First-principles data

At the DFT-r2SCAN level, an interstitial Ta atom in Y3Al5O12 garnet (remark: this charge state isn't settled) shows a distance between Ta and its nearest neighbor O in the 0 charge state of 1.93 Å.
According to HSE06+rVV10 on r2SCAN+rVV10 geometries, one Zr atom on suspended single-layer 1T-HfSe2 with a closest-spaced pair of V_Se, one per face (remark: not checked against measurements; the empty opening is metastable; assumes that the spin changes freely) has a trans-sheet penetration energy barrier measured from the as-landed position of 1.24 eV and a penetration barrier through the sheet from the most stable site of 1.29 eV.